compound, symmetry, case, theory, remark, result
2H-CuAlO2, -, "Zr replacing Cu, 1 of 8 replaced", optB88-vdW, "doubtful: the moment doesn't fit the electron count, so bands are partly filled on this k-mesh", total spin moment per cell 1.22 μ_B; maximum site-projected spin moment 0.549 μ_B
Y2O2BrI, P4mm, "Se substituting for Br, 1 in 4", r2SCAN+SOC, -, total spin moment per cell 0.961 μ_B; maximum absolute site-resolved orbital moment m_orb 0.005 μ_B
hexagonal perovskite Ba5Ta4O15, -, "As replacing O (site 3 of 3), 1 of 15 replaced", TM, doubtful, total spin moment per cell 0.127 μ_B; maximum site-projected spin moment 0.046 μ_B
Cs2TeI6, No. 225, "S replacing I, 1 of 24 replaced", r²SCAN, -, total spin moment per cell 1 μ_B; maximum site-projected spin moment 0.314 μ_B
Rh2O3(II)-type Al2O3, -, "Mo replacing Al, 12.5% Mo doping", PBEsol+SOC, -, total spin moment per cell 2.994 μ_B; maximum absolute site-resolved orbital moment m_orb 0.061 μ_B
In2Al4P5Sb, Cm, "neutral Al vacancy (site 2 of 4), 36-atom cell", GGA-PBEsol, "doubtful: the moment doesn't fit the electron count, so bands are partly filled on this k-mesh", total spin moment per cell 0.776 μ_B; maximum site-projected spin moment 0.177 μ_B
Ba3NiO4, No. 167, "N replacing O (next to 6 Ba), 1 of 16 replaced", AM05, -, total spin moment per cell 9 μ_B; maximum site-projected spin moment 1.266 μ_B
ScCu4In3O8, No. 10, "neutral In vacancy defect (site 2 of 3), 32 atoms per supercell", r²SCAN, -, total spin moment per cell 3 μ_B; maximum site-projected spin moment 0.273 μ_B
AgAuTe, No. 12, "Co replacing Ag, 1 of 8 replaced", HSE, -, total spin moment per cell 1.784 μ_B; maximum site-projected spin moment 1.834 μ_B
SrLaAsSe, No. 160, "Bi replacing Se, 1 of 7 replaced", r²SCAN, doubtful, total spin moment per cell 1 μ_B
BaSrTl2I6, No. 146, "neutral Ba antisite on the Tl site (site 2 of 2), 30 atoms per supercell", r²SCAN, -, total spin moment per cell 1 μ_B; maximum site-projected spin moment 0.343 μ_B
K2Pb2O3, No. 199, "neutral K vacancy defect, 28 atoms per supercell", r2SCAN+rVV10, doubtful, total spin moment per cell 0.481 μ_B; maximum site-projected spin moment 0.047 μ_B
Cs2RhF4Cl2, No. 139, "neutral Cl self-interstitial, 36 atoms per supercell", GGA-PBEsol, "doubtful: the moment doesn't fit the electron count, so bands are partly filled on this k-mesh", total spin moment per cell 1.946 μ_B; maximum site-projected spin moment 0.563 μ_B
M-YTaO4, No. 15, "H replacing O (3-fold site), 1 of 16 replaced", GGA-PBEsol, -, total spin moment per cell 1 μ_B
NaAgGa2S4, No. 82, "neutral Ga vacancy defect (site 1 of 2), 32 atoms per supercell", PBEsol+D3, -, total spin moment per cell 3 μ_B; maximum site-projected spin moment 0.432 μ_B
Na2Li2HfO4, No. 12, "neutral Na vacancy defect, 27 atoms per supercell", mBJ, -, total spin moment per cell 1 μ_B; maximum site-projected spin moment 0.447 μ_B
InAl3N4, No. 65, "Cd replacing In, 1 of 4 replaced", r²SCAN, doubtful, total spin moment per cell 0.432 μ_B; maximum site-projected spin moment 0.052 μ_B
WAlO4, No. 65, "Re replacing W, 1 of 4 replaced", GGA-PBEsol, -, total spin moment per cell 0.996 μ_B
GdPS, No. 62, "Se replacing S (site 2 of 2), 1 of 16 replaced", GGA-PBEsol, -, total spin moment per cell 112 μ_B; maximum site-projected spin moment 6.949 μ_B
vacancy-ordered double perovskite Rb2TeI6, No. 128, "neutral I vacancy defect (3-fold site), 36 atoms per supercell", LDA, -, total spin moment per cell 1 μ_B; maximum site-projected spin moment 0.484 μ_B
TiP2O6F2, P-3, "Ge substituting for P, 1 in 6", v2-sregTM, "doubtful: the moment doesn't fit the electron count, so bands are partly filled on this k-mesh", total spin moment per cell 0.777 μ_B; maximum site-projected spin moment 0.049 μ_B
Ba2Sn3S8, No. 12, "As replacing S (site 2 of 3), 1 of 16 replaced", LDA, -, total spin moment per cell 0.996 μ_B; maximum site-projected spin moment 0.339 μ_B
α-V2O5, No. 59, "Li replacing vanadium, 1 of 8 replaced", r2SCAN+D3(BJ)-ATM, -, total spin moment per cell 2 μ_B; maximum site-projected spin moment 0.714 μ_B
PtV2Te6, -, "neutral Te vacancy defect (next to 1 Pt and 2 V) in a sheet, 27 atoms per supercell", r²SCAN, doubtful, total spin moment per cell 9.555 μ_B